Q: What does RPBE ΔSCF on r2SCAN+rVV10 geometries give for a surface Ta atom (bonded to 5 N, and to N of the adsorbate; 0.5 Å below the adsorbate-free surface's top heavy atom) beside reacted SiMe3(NMe2) (split into C3H9Si (on N) and C2H6N (on Ta)) on bare cubic TaN(100), distorted (coverage 0.65 per nm²) (remark: its lab check passed, but had no case like this; the thin slab distorts; the surface is metastable, as it has a lower form; the slab is probably too thin, so it may be 0.4 eV off; other products may be lower)?
A: The Ta 4f7/2 binding energy shift relative to the substrate peak is -0.20 eV.